Calculated properties

Q: What does HSE give for Be2(PO4)F (No. 4)?
A: The computed Eg (direct) is 8.64 eV.

Task: estimate the r²SCAN result for LaMgAg2 (No. 166).
Answer: energy relative to competing phases 7 meV per atom and total density of states (TDOS) at EF 0.80 per eV per atom

Q: What does r²SCAN+U give for FeGe3O8 (Pmmm)?
A: The total magnetic moment per atom is 0.33 μ_B/atom.

Q: What does r²SCANh give for CoF3 (No. 136)?
A: The computed Eg (direct) is 2.96 eV and the density is 4.05 g/cm^3.
In experiments on CoF3 (phase not stated), the density is 3.88 g/cm³ (hexagonal crystals).

Task: estimate the r²SCAN+U result for LiMnRuO4 (No. 74).
Answer: density 5.05 g/cm^3, energy relative to competing phases 88 meV per atom and total density of states (TDOS) at EF 0.13 per eV per atom

Q: What does r²SCAN+U give for CsFeSi2O6 (No. 1)?
A: The highest magnetic moment on any atom is 3.73 Bohr magnetons, the μ_0M_s is 0.00 T and the magnetic energy difference ΔE = E_other − EFM (lowest-energy other order) is -114.3 meV per magnetic atom.

Q: What does r²SCAN+rVV10 give for Pm4N2Se3 (No. 12)?
A: The density is 6.32 g/cm^3 and the energy relative to competing phases is -19 meV per atom.

Task: estimate the r²SCAN+U result for ScHf2V2F15 (No. 161) (remark: the magnetic order is undecided).
Answer: total magnetic moment per atom 0.00 μ_B/atom

Task: estimate the an optimally tuned hybrid (PBE-based, with a spin-orbit correction) result for Cs2PdSe4 (C2/m).
Answer: offset of the lowest direct gap above the band gap, calculated with the optimally tuned hybrid 0.28 eV

Task: estimate the r²SCAN result for Ta3Ni6Ga2 (No. 166) (no spin).
Answer: density 12.03 g/cm^3, cohesive energy 5.51 eV/atom and total density of states (TDOS) at EF 0.619 per eV per atom

Q: What does r²SCAN give for AlB2-type UB2?
A: The computed band gap is 0.00 eV.
Experimentally, UB2 (P6/mmm) has a band gap of 0 eV (a metal, no gap).

Q: What does r²SCAN+U give for MnV4O5 (No. 2)?
A: The highest magnetic moment on any atom is 4.18 Bohr magnetons, the μ_0M_s is 0.00 T and the magnetic energy difference ΔE = E_other − EFM (lowest-energy other order) is -250 meV per magnetic atom.

Q: What does GGA-PBE give for NaTl2YF6 (Fm-3m)?
A: The bulk modulus B0 is 30 GPa.

Q: What does HSE06 with spin-orbit coupling give for K2HgSn (Cmcm)?
A: The computed band gap is 0.26 eV.

Task: estimate the PBEsol+DMFT at 600 K with a fixed double counting result for Ni2CoSe3 (No. 193) (double counting: fixed, kelvin: 600).
Answer: DMFT magnetic-ion character of the band-edge states (lesser of the two edge values, 0 if there is no gap or a broad band defines it) 0.0 %

Task: estimate the r²SCAN result for LiOsO3 (No. 52).
Answer: total magnetic moment per atom 0.00 μ_B/atom

Q: What does GGA-PBE give for DyMgCu2 (No. 225)?
A: The volume is 18.4 Å³ per atom.

Task: estimate the GGA-PBE result for SrTl (No. 221).
Answer: E_form -0.43 eV/atom

Q: What does r²SCAN give for ZnGeO3 (No. 39)?
A: The density is 4.14 g/cm^3, the energy relative to competing phases is 77 meV per atom and the cohesive energy is 4.47 eV/atom.

Q: What does PBEsol+DMFT at 600 K, paramagnetic give for Rb2CrSnCl6 (No. 87) (double counting: following, kelvin: 600)?
A: The largest dynamically screened local magnetic moment along a single axis in the paramagnetic phase (DMFT) is 3.9 Bohr magnetons and the largest equal-time local moment ⟨m_z²⟩^(1/2) from dynamical mean-field theory (DMFT) is 3.99 Bohr magnetons.

Q: What does r²SCAN give for BeB2Se4 (I-42m)?
A: The density is 4.87 g/cm^3, the energy relative to competing phases is 86 meV per atom and the cohesive energy is 4.06 eV/atom.

Q: What does HSE06, on the structure from r²SCAN+rVV10 give for NaBeAs (P63/mmc)?
A: The ε∞ (HSE06) is 7.10.

Task: estimate the HSE result for Ba4Bi2Te (No. 139).
Answer: total magnetic moment per atom 0.00 μ_B/atom

Q: What does r²SCAN+rVV10 give for Nb2CBi2 (R-3m)?
A: The density is 9.83 g/cm^3, the energy relative to competing phases is 21 meV per atom, the cohesive energy is 5.61 eV/atom and the total density of states (TDOS) at EF is 0.47 per eV per atom.

Q: What does HSE give for Li11Be2N5 (No. 160)?
A: The computed Eg (direct) is 2.65 eV.

Q: What does r²SCAN+rVV10 give for Mn5Ni8Ge3 (No. 221)?
A: The volume is 12.0 Å³ per atom.

Task: estimate the r²SCAN+rVV10 result for CsTlCdCl4 (No. 11).
Answer: E_form -1.60 eV/atom

Q: What does r²SCAN give for Pr6Fe13Ge (No. 140) (remark: 4f moments left out)?
A: The highest magnetic moment on any atom is 2.92 Bohr magnetons, the μ_0M_s is 0.00 T, the modulus of the electron spin polarization P(EF) is 0.0 % and the magnetic energy difference ΔE = E_other − EFM (lowest-energy other order) is -7 meV per magnetic atom.

Task: estimate the r²SCAN+U result for MnOs2O6 (No. 12) (remark: the magnetic order is undecided).
Answer: total magnetic moment per atom 0.00 μ_B/atom

Q: What does r²SCAN+U give for FeCr2O6 (No. 136)?
A: The volume is 9.7 Å³ per atom.

Q: What does HSE give for Na3NCl6 (No. 2)?
A: The computed Eg (direct) is 4.27 eV.

Q: What does r²SCAN+U give for Cs3NiO2(CO3) (No. 2) (remark: the magnetic order is undecided)?
A: The highest magnetic moment on any atom is 0.83 Bohr magnetons, the μ_0M_s is 0.05 T and the magnetic energy difference ΔE = E_other − EFM (lowest-energy other order) is 0.0 meV per magnetic atom.